Simulation summary

* monoclinic La4CoNi2 (C2/m): r2SCAN meta-GGA mean Bader charge (La) 0.92 e, mean Bader charge (Co) -1.11 e, mean Bader charge (Ni) -1.28 e
* FeCoPd4 (P4/mmm): r2SCAN meta-GGA mean Bader charge (Fe) 0.67 e, mean Bader charge (Co) 0.49 e, mean Bader charge (Pd) -0.29 e
* Zr2Ti2Zn (C2/c): r2SCAN meta-GGA mean Bader charge (Zr) 0.33 e, mean Bader charge (Ti) 0.38 e, mean Bader charge (Zn) -1.41 e
* Gd2Ru2O7 (Fd-3m): r2SCAN meta-GGA mean Bader charge (Gd) 2.18 e, mean Bader charge (Ru) 1.90 e, mean Bader charge (O) -1.17 e
* hexagonal Pd6SiSb2 (P-62m): r2SCAN meta-GGA mean Bader charge (Pd) -0.29 e, mean Bader charge (Si) 0.86 e, mean Bader charge (Sb) 0.43 e
* orthorhombic Au2Si (Pna21): r2SCAN meta-GGA mean Bader charge (Au) -0.47 e, mean Bader charge (Si) 0.94 e
* monoclinic Ba2InSn2 (C2/m): r2SCAN meta-GGA mean Bader charge (Ba) 1.19 e, mean Bader charge (In) -0.26 e, mean Bader charge (Sn) -1.06 e
* monoclinic ordered Cs0.5Rb1.5NpTe3 (C2/m): r2SCAN+rVV10 mean Bader charge (Cs) 0.72 e, mean Bader charge (Rb) 0.79 e, mean Bader charge (Np) 1.69 e, mean Bader charge (Te) -1.08 e
* orthorhombic NaAuGe (Imm2): r2SCAN meta-GGA mean Bader charge (Na) 0.83 e, mean Bader charge (Au) -0.80 e, mean Bader charge (Ge) -0.03 e
* monoclinic Pt2Ag3 (Pm): r2SCAN meta-GGA mean Bader charge (Pt) -0.25 e, mean Bader charge (Ag) 0.16 e
* orthorhombic ordered In0.5Al0.5N (Pna21): r2SCAN meta-GGA mean Bader charge (In) 1.55 e, mean Bader charge (Al) 2.48 e, mean Bader charge (N) -2.01 e
* tetragonal Cs3AmF8 (I4/mmm): r2SCAN meta-GGA mean Bader charge (Cs) 0.94 e, mean Bader charge (Am) 2.86 e, mean Bader charge (F) -0.71 e
* orthorhombic TmZn3 (Pnma): r2SCAN meta-GGA mean Bader charge (Tm) 1.54 e, mean Bader charge (Zn) -0.51 e
* orthorhombic Mn8Si2B3 (Pmmn): r2SCAN meta-GGA mean Bader charge (Mn) 0.49 e, mean Bader charge (Si) -0.69 e, mean Bader charge (B) -0.85 e
* monoclinic CsFePaN3 (P21/m): r2SCAN meta-GGA mean Bader charge (Cs) 0.78 e, mean Bader charge (Fe) 1.16 e, mean Bader charge (Pa) 2.54 e, mean Bader charge (N) -1.49 e
* orthorhombic Ba2UO4 (Pbam): r2SCAN+U mean Bader charge (Ba) 1.52 e, mean Bader charge (U) 2.49 e, mean Bader charge (O) -1.39 e
* tetragonal HfCo2Ni (P4/mmm): r2SCAN meta-GGA mean Bader charge (Hf) 1.53 e, mean Bader charge (Co) -0.42 e, mean Bader charge (Ni) -0.70 e
* CsPr2Ag3Te5 (Cmcm): r2SCAN+rVV10 mean Bader charge (Cs) 0.77 e, mean Bader charge (Ag) 0.10 e, mean Bader charge (Pr) 1.75 e, mean Bader charge (Te) -0.91 e
* tetragonal Mg2Rh5AlB2 (P4/mbm): r2SCAN meta-GGA mean Bader charge (Mg) 1.64 e, mean Bader charge (Rh) -1.03 e, mean Bader charge (Al) 1.91 e, mean Bader charge (B) -0.02 e
* monoclinic Rb3Mg2NpS6 (C2/m): r2SCAN+rVV10 mean Bader charge (Rb) 0.79 e, mean Bader charge (Mg) 1.71 e, mean Bader charge (Np) 2.08 e, mean Bader charge (S) -1.31 e
* orthorhombic La3Se2S (Immm): r2SCAN+rVV10 mean Bader charge (La) 1.55 e, mean Bader charge (Se) -1.52 e, mean Bader charge (S) -1.61 e
* trigonal Zr3Mn8In (P3m1): r2SCAN meta-GGA mean Bader charge (Zr) 1.18 e, mean Bader charge (Mn) -0.40 e, mean Bader charge (In) -0.30 e
* orthorhombic Cu3AuIn (Imma): r2SCAN meta-GGA mean Bader charge (Cu) 0.04 e, mean Bader charge (Au) -0.69 e, mean Bader charge (In) 0.58 e
* trigonal Ba3SrFe2O9 (P-3m1): r2SCAN+U mean Bader charge (Ba) 1.59 e, mean Bader charge (Sr) 1.58 e, mean Bader charge (Fe) 1.96 e, mean Bader charge (O) -1.14 e
* BaSr3Pu2N6 (C2/m): r2SCAN meta-GGA mean Bader charge (Ba) 1.33 e, mean Bader charge (Sr) 1.43 e, mean Bader charge (Pu) 2.03 e, mean Bader charge (N) -1.62 e
* hexagonal MgIr3B (P-62m): r2SCAN meta-GGA mean Bader charge (Mg) 1.65 e, mean Bader charge (Ir) -0.61 e, mean Bader charge (B) 0.18 e
* orthorhombic Mg5Ni6Al (Immm): r2SCAN meta-GGA mean Bader charge (Mg) 1.56 e, mean Bader charge (Ni) -1.56 e, mean Bader charge (Al) 1.56 e
* tetragonal YZrP2 (P4/mmm): r2SCAN meta-GGA mean Bader charge (Y) 1.77 e, mean Bader charge (Zr) 1.81 e, mean Bader charge (P) -1.79 e
* tetragonal CaPd4Zn8 (I4/mmm): r2SCAN meta-GGA mean Bader charge (Ca) 1.42 e, mean Bader charge (Pd) -0.71 e, mean Bader charge (Zn) 0.18 e
* monoclinic Na5PuS5 (C2/m): r2SCAN meta-GGA mean Bader charge (Na) 0.86 e, mean Bader charge (Pu) 1.99 e, mean Bader charge (S) -1.25 e
* tetragonal RuOF (P41212): r2SCAN meta-GGA mean Bader charge (Ru) 1.61 e, mean Bader charge (O) -0.93 e, mean Bader charge (F) -0.67 e
* orthorhombic La5ScIn6 (Immm): r2SCAN meta-GGA mean Bader charge (La) 1.15 e, mean Bader charge (Sc) 1.37 e, mean Bader charge (In) -1.19 e